compound & case & functional & piezoelectrically stiffened longitudinal sound velocity along the c axis [km/s] \\
\hline
wurtzite Al$_{0.75}$Sc$_{0.25}$N with charge-compensating vacancies on 2.08% of cation sites and 2.08% of N sites & stress-free, one quasi-random Al35Sc12N47 cell & PBEsol & 8.53 \\